First-principles data

Q: What does SevenNet-0 (machine-learned potential) give for Ruddlesden-Popper Rb$_{3}$Cd$_{2}$Cl$_{7}$?
A: The C$_{44}$ is 4.56 GPa, the polycrystalline Poisson's ratio ν (Hill average) is 0.352, the longitudinal sound speed in the polycrystalline material is 3.136 km/s, the shear sound speed (polycrystalline) is 1.499 km/s and the elastic-constant Debye temperature T$_{D}$ is 159.0 K.